Calculated properties

At the r²SCAN level, SrMg2Cu2 [I4/mmm] shows a volume per atom of 22.0 Å3/atom.

At the r²SCAN level, tetragonal Li$_{3}$MgGa$_{4}$ [#115] shows a near-Fermi-level density of states (DOS, window half-width ≈ 0.2 eV) of 0.309 states/eV per atom.